Calculated properties

Calculations on Ru at the Mo(110)/TaN(0001) coincidence interface with N-terminated WC-type TaN (A = 1.05 nm² per solute, coincidence lattice of 15:14 surface meshes, azimuthal rotation 0.4°, TaN strained by 1.4% and -0.7%) with PBEsol (remark: the same calculation in r2SCAN missed its lab check; an idealized interface, with no sites tried inside the TaN; the fracture surfaces are metastable) yield a solute-induced change in the work of separation per solute atom in the Rice-Wang model, solute on the Mo side after fracture (negative = embrittling) of -0.28 eV. Calculations on Pt on Si's site in 3C-SiC (F-43m) (3C polytype, charge +1, spin 1/2, about C1 symmetry, nucleus: Si with 4 C at 1.88 to 1.90 Å, 3.15 Å from the atom with the most spin) with r2SCAN on HSE06 geometries (remark: the isotropic part lacks core polarization) yield an isotropic HFCC of ²⁹Si of -17.0 MHz and a silicon-29 dipolar hyperfine coupling constant (A∥ − A_iso)/2 of -1.50 MHz. With HSE06, we obtain for the (Ta_Hf–Al_Zr) defect complex in HfZrO₄ (#7) (alloy with ordered site occupancies, energetically preferred defect structure taken separately for each charge) (remark: its two charges lie on unlike sites or axes; not checked against measurements) an acceptor ionization energy (0/-1) of 4.94 eV, a pressure coefficient of the (0/-1) transition level relative to the valence band maximum of 7 meV/GPa and a linear pressure coefficient of E_CBM − ε(0/-1) of 4 meV/GPa. Calculations on the reaction H* + H* → H2(g) (recombinative desorption) at two bonded surface atoms (Ga-H and As-H) on otherwise uncovered (110) GaAs at a lateral lattice strain of −1.5% (1.31 nm² supercell) with transition-state theory on ωB97M-V//r2SCAN+rVV10 (remark: r2SCAN+rVV10 missed its lab check on barriers; a higher saddle may lie on the way) yield a base-10 logarithm of the barrier-crossing rate constant in s⁻¹ at 400 °C of 1.5, a base-10 logarithm of the barrier-crossing rate constant in s⁻¹ at 550 °C of 3.6 and a base-10 logarithm of the barrier-crossing rate constant in s⁻¹ at 700 °C of 5.1. With harmonic transition-state theory on rev-vdW-DF2, we obtain for CH₃CH(CH₂)CH₃ ligand loss, Al(CH₃CH(CH₂)CH₃)2(C5H5)(ads) → Al(CH₃CH(CH₂)CH₃)(C5H5)(ads) + CH₃CH(CH₂)CH₃(ads), on the Al-terminated NiAl(100) surface (remark: this method missed its lab check on barriers; a bond is so stretched that an adsorbate may be little more than its pieces; an adsorbate's ring lies on the surface, and has nearly left its metal) a log10 k_fwd (s⁻¹) at 200 °C of 4.6, a log10 k_fwd (s⁻¹) at 300 °C of 5.9 and a log10 k_fwd (s⁻¹) at 400 °C of 6.9. With DD-RSH-CAM, we obtain for the Fe_C defect in Si₂CN₄ (#41) a distance between Fe and its nearest neighbor N in the +2 charge state of 1.76 Å, an off-center displacement of Fe (charge state +2) of 1.26 Å, a distance between Fe and its nearest neighbor N in the +1 charge state of 1.77 Å, an off-center displacement of Fe (charge state +1) of 1.10 Å, a distance between Fe and its nearest neighbor N in the 0 charge state of 1.72 Å and an off-center displacement of Fe (charge state 0) of 1.07 Å. With HSE06 on r2SCAN geometries, we obtain for an In atom (neighbours O at 2.09, 2.14, 2.15, 2.17 and 2.17 Å; nearest metal Zn at 3.09 Å; 6.31 Å from the defect) at an O vacancy holding one H (charge 0; as H on metal; the missing O was bonded to 1 In and 2 Ga; nearest metals Ga at 1.8 Å, Ga at 2.0 Å, In at 2.5 Å, In at 2.6 Å and Ga at 3.5 Å) in amorphous In-Ga-Zn oxide (In:Ga:Zn = 2:3:1) (remark: not checked against measurements; a learned potential made the glass; it may ionize in a larger cell; this method's Ga and In couplings were 30 to 70% too small in two measured radicals; the isotropic part lacks core polarization; this form is never the stable one in HSE06) an isotropic ¹¹⁵In HFCC of 185 MHz, a smallest-magnitude eigenvalue of the In-115 hyperfine matrix of 184 MHz, an intermediate-magnitude principal value of the ¹¹⁵In hyperfine tensor of 184 MHz and a largest-magnitude eigenvalue of the In-115 hyperfine matrix of 187 MHz. With r2SCAN, we obtain for a Ga atom (neighbours O at 1.82, 1.89 and 1.93 Å; nearest metal Zn at 2.72 Å; 2.33 Å from the defect) with the most spin in its sphere at an O vacancy holding one H (charge 0; as H on metal; the missing O was bonded to 1 In, 2 Ga and 1 Zn; nearest metals Zn at 1.7 Å, Ga at 1.9 Å, Ga at 2.3 Å, In at 2.7 Å and Ga at 3.2 Å) in amorphous indium gallium zinc oxide with an atomic ratio of In:Ga:Zn = 1:3:6 (remark: a learned potential made the glass; it may ionize in a larger cell; this form is never the stable one in HSE06) an integrated s spin density within the atom's PAW sphere of 0.106 electrons, an on-site p spin magnetisation within the PAW radius of 0.086 electrons and a local d spin magnetization in the PAW sphere of 0.012 electrons. Calculations on the Si_Al defect in GaAlSb₂ (#115) (ordered alloy, elemental reference states for all atomic chemical potentials) with r2SCAN+rVV10 with HSE06 band edges (remark: not checked against measurements) yield a midgap formation energy of 1.10 eV and a stable charge state q at midgap EF of 1 e. With G0W0@ωB97X-D3(BJ)//ωB97X-D3(BJ), we obtain for gaseous VMe4 (name: tetramethylvanadium) (remark: not checked against measurements) a binding energy of occupied level 7 counted down from the HOMO, degenerate levels counted once of 14.0 eV and a binding energy of occupied level 8 counted down from the HOMO, degenerate levels counted once of 21.5 eV. Calculations on interstitial N paired with Al substituting for Ru in Ru (#194) (96-site cell, d_pair = 1.99 Å, 2 host neighbors in common, CN(N–Ru) = 5) with RPBE on rescaled r2SCAN geometries (remark: not checked against measurements; the interaction reaches far, so further shells and periodic images may matter) yield a binding energy Eb (positive values indicate an attractive interaction) of 0.350 eV. With r2SCAN on HSE06 geometries, we obtain for the (Ti_Al–Sc_Al) defect complex in AlN (charge -1, spin 1, about Cs symmetry, nucleus: Al with 4 N at 1.81 to 1.91 Å, 3.18 Å from the atom with the most spin, mean of 2 alike) a ²⁷Al CQ of -3.88 MHz and a Voronoi spin population of the atom of 0.010 electrons. With PBEsol, we obtain for the amorphous phase of Mo₅₄Si₃₆N₁₀ (prepared by the melt-quenching technique) (remark: a learned potential made the glass) a shortest N–N distance of 2.51 Å, a closest N···Si contact of 1.73 Å, a closest N···Mo contact of 1.94 Å, a shortest Si–Si distance of 2.31 Å, a closest Si···Mo contact of 2.37 Å and a shortest Mo–Mo distance of 2.48 Å. With PBEsol, we obtain for zinc and germanium co-doped AlN, hexagonal BN-like polymorph with planarity enforced, 12.5% and 12.5% of cation sites respectively (zero stress, one Al₃₆Zn₆Ge₆N₄₈ special quasirandom structure (SQS)) (remark: not checked against measurements) an a lattice parameter of 3.312 Å and a c lattice parameter of 4.266 Å. With r2SCAN, we obtain for the Bᵢ defect in α-quartz SiO₂ (μ_tot(q = +1) = 0 μB, μ_tot(q = 0) = 1 μB, q = 0 in a metastable atomic configuration) (remark: one charge is never the lowest (negative U); from an extrapolated curve; such values missed their lab check) an energy released on relaxing charge state 0 from the equilibrium geometry of charge state +1 to its own of 1.66 eV and a dimensionless Huang–Rhys coupling constant S for the defect relaxing in charge state 0 from its charge +1 geometry of 63. Calculations on a Si atom (bonded to 3 O at 1.65 to 1.72 Å; 1.5 Å from the defect's centre; 5.5 Å into the amorphous SiO2 from the interface) at an O vacancy (charge 0; 4.6 Å into the amorphous SiO2 from the interface) in a stack of SiO2 on 4H-SiC(1-100) with r2SCAN ΔSCF on HSE06 geometries (remark: atoms' shifts narrowly missed their lab check; one small model of the interface; the frozen core made Si's shifts 12% too large in test molecules; includes this model's interface dipole) yield a Si 2p XPS peak shift toward higher binding energy relative to the mean line inside defect-free 4H-SiC of 2.27 eV. With HSE06, we obtain for Pd adatom on freestanding monolayer 1T-HfSe₂ (remark: not checked against measurements) a binding energy of the free neutral atom to the sheet (positive if bound) of 2.71 eV. Calculations on the (Zr_Al–Zr_Al) defect complex in alpha-Al₂O₃ (lowest formation energy configuration for each q) with HSE06 (remark: the supercell may bias an open shell's anisotropy; not checked against measurements) yield a dΔE_f/dε for (001) in-plane biaxial strain (positive in tension), q = -1, εF = 0 at the VBM of -700 meV/%, a strain sensitivity of the defect formation energy under [100] uniaxial tensile stress, signed minimum over orientations (q = -1, Fermi level at VBM) of -288 meV/% and a formation energy change per unit tensile strain under [100] uniaxial stress, highest value over orientations, q = -1, EF at the valence band maximum of -221 meV/%. With rev-vdW-DF2, we obtain for As substituting for one Si atom in the outermost atomic layer of Si-terminated ZrSi₂(021) (lattice constants c < a < b) a z(As) − z(top atoms of clean surface) of 0.05 Å, an As offset from the lattice site of 0.06 Å, a minimum As–Si interatomic distance of 2.42 Å, a minimum As–Zr interatomic distance of 2.85 Å, an As Bader charge of -0.94 e and a Δr_max (host atoms) of 0.04 Å. Calculations on a Zn atom (bonded to 4 O; 2.42 Å from the defect) at an O vacancy with one H 2.7 Å away (charge -1; as H on metal; the missing O was bonded to 2 In and 1 Ga; the metals nearest to the vacant site are In at 1.5 Å, Ga at 1.7 Å, In at 2.9 Å, Zn at 3.2 Å and In at 3.3 Å) in amorphous indium gallium zinc oxide with an atomic ratio of In:Ga:Zn = 3:1:1 with HSE06 on r2SCAN geometries (remark: such values missed their lab check; a learned potential made the glass; metals trap two of the electrons, and in HSE06 such forms are almost never as stable as charge +1; includes a lasting rearrangement of the glass; the sign means little, as η is near 1) yield a ⁶⁷Zn quadrupolar coupling constant C_Q of 18.5 MHz. With optB88-vdW//rev-vdW-DF2, we obtain for SiF₂(ads) → SiF(ads) + F(ads) on tetragonal MoSi₂(110) (Mo/Si termination) (remark: not checked against measurements) a reaction energy for separately adsorbed reactants and products of 0.44 eV. With PBEsol on r2SCAN geometries, we obtain for interstitial Au in amorphous Ru₅₀Ti₅₀ (relaxation started from the biggest holes in the network, averaged over sites) (remark: the same calculation in r2SCAN missed its lab check; a learned potential made the glass; other atoms move most in some hops; single hops understate the barrier to diffusion) an Em of the easiest single hop of 1.26 eV. Calculations on Cu on the Si site at the (011) twin boundary in MnP-type NiSi (1.51 solute atoms/nm²) with r2SCAN + Landauer transport (remark: this method missed its lab check on pure metals' clean boundaries; the solute hardly binds there; the solute's site lies off the boundary plane; may not be converged) yield a ΔRA relative to the clean boundary of 0.2 fΩ m², an AR of 2.03 fΩ m², a 1 − T̄ (T̄ = mean electron transmission probability) of 53.4 % and a Landauer G/A of 0.2623 ×10¹⁵ S/m². With r2SCAN, we obtain for S hopping between interstitial positions in TaN (#189) (relaxed state S sitting on a N site, N expelled, highest migration saddle along [001], S surrounded by 4 Ta and 2 N, host Ta and N atoms moved off lattice positions) (remark: rough, from a coarse k-mesh) a trace of the relaxation volume tensor of 18.6 Å³. Calculations on loss of H from Si₃H₈* giving SiH₃SiH₂SiH₂* + H* on Si-terminated MnP-type RhSi(011), axes b < a < c, pre-dosed with 12.6 Si per nm² (supercell area of 1.58 nm²) with RPBE//rev-vdW-DF2 (remark: not checked against measurements; the search may have missed a lower arrangement of the layer) yield a reaction energy for separately adsorbed reactants and products of -0.80 eV. With r2SCAN with HSE06 band edges, we obtain for the Coᵢ defect in HfO₂ (#137) (remark: a lower state may be missing; less sure for a partly filled d or f shell; the host's gap may be too narrow) a (+2/+1) defect level above the top of the valence band of 2.99 eV, a (+2/+1) defect level below the bottom of the conduction band of 3.38 eV, a (+1/0) defect level above the top of the valence band of 4.98 eV and a donor ionization energy (+1/0) of 1.39 eV. With HSE06, we obtain for the Clᵢ defect in Si (charge 0, spin 1/2, about C2 symmetry, nucleus: Cl with 2 Si at 2.17 Å, part of the defect, 2.17 Å from the atom with the most spin) (remark: the cell is far too small for this state; sensitive to the k-mesh; the isotropic part lacks core polarization; in a test radical the isotropic part was over 25% off the all-electron value) a smallest-magnitude principal component of A(³⁵Cl) of 41.2 MHz, an intermediate-magnitude principal value of the ³⁵Cl hyperfine tensor of 44.8 MHz and a ³⁵Cl A-tensor eigenvalue with the largest absolute value of 45.2 MHz. With harmonic transition-state theory on rev-vdW-DF2, we obtain for the loss of one F atom from adsorbed Al(CH₃)₂F to the Al/Ru-terminated RuAl(110) surface, leaving Al(CH₃)₂* and F* (remark: this method missed its lab check on barriers) a log10 k_fwd (s⁻¹) at 200 °C of 5.5, a log10 k_fwd (s⁻¹) at 300 °C of 6.9, a log10 k_fwd (s⁻¹) at 400 °C of 7.8, a lg(k_rev/s⁻¹) at 300 °C, site-normalised, unit coverages of 10.8 and a log10 of the reaction probability per gas-surface collision at 300 °C of 0.0. With r2SCAN, we obtain for an N(Si)2 dangling-bond defect near the interfaces of Si₃N₄ with the polar faces of Al₀.₂₅Ga₀.₇₅N (4.8 Å into the amorphous Si3N4 from interface 2, the N face, (000-1), of Al0.25Ga0.75N against Si3N4, total charge 0, reaction: N-H + H′2 → N-H′ + HH′) (remark: one path at one site in one model; more than one step, with one saddle converged; HSE06 and r2SCAN have different tops; only H's modes are counted; not checked against measurements) a zero-point energy contribution to the forward reaction barrier for hydrogen (¹H) of -0.083 eV, a zero-point energy of the transition state minus that of the reactant state, with deuterium of -0.059 eV, a zero-point energy correction to the reverse barrier for hydrogen of -0.084 eV, a zero-point contribution to the barrier of the back reaction with deuterium of -0.059 eV, a reaction-energy shift from zero-point motion for ¹H of 0.001 eV and a ZPE correction to ΔE_rxn with D in place of H of 0.000 eV. With r2SCAN, we obtain for the (Cᵢ–Si_C) defect complex in cubic diamond (C) (charge +1, C1 but nearly Cs symmetry, local vibrational mode: the highest of 3, mainly a stretch of C-C) a fraction of the mode's kinetic energy localized on the defect's C atom of 0.50, an E_kin(atom)/E_kin(mode) for one C at 1.30 Å from the defect C of 0.43, an E_kin(atom)/E_kin(mode) for one C at 1.36 Å from the defect C of 0.04 and a vibration angle of the defect's C atom from a ⟨100⟩ direction of 27 degrees. With transition-state theory with Eckart tunneling on ωB97M-V//ωB97X-D3(BJ), we obtain for Ir(EtCp)(CO)2 + OH → Ir(cyclo[C(CH₂CH₂)CHCHCHCH])(CO)₂ + H₂O in the gas phase (remark: not checked against measurements) a log10 of the bimolecular rate constant in cm³/(molecule·s) at 100 °C (high-pressure limit) of -13.0, a log10 of the bimolecular rate constant in cm³/(molecule·s) at 200 °C (high-pressure limit) of -13.1, a log10 of the bimolecular rate constant in cm³/(molecule·s) at 300 °C (high-pressure limit) of -13.1 and a log10 of the bimolecular rate constant in cm³/(molecule·s) at 400 °C (high-pressure limit) of -13.1. With r2SCAN with half a core hole, we obtain for an O atom (neighbours Ga at 1.88 Å (which has 4 O), Zn at 1.94 Å (4 O), Zn at 2.03 Å (5 O), In at 2.26 Å (5 O)) in amorphous indium gallium zinc oxide with an atomic ratio of In:Ga:Zn = 1:1:2 (quenched sample no. 6, free of defects, convolved with a 1 eV broadening function, energies calibrated on the observed peak of ZnO) (remark: such values missed their lab check; a learned potential made the glass) a photon energy at which the O K-edge absorption cross section first reaches 0.25 Mb of 532.02 eV, a centre of gravity of the oxygen K-edge X-ray absorption spectrum over 528–548 eV of 539.13 eV, an E_peak (O K-edge XAS, peak 1 of 4) of 535.1 eV, a hν at the 2nd of 4 O K-edge absorption maxima of 536.6 eV, an energy position of peak 3 of 4 in the O K-edge absorption spectrum of 538.5 eV and an energy of the 4th of 4 peaks in the oxygen K-edge X-ray absorption spectrum of 542.6 eV.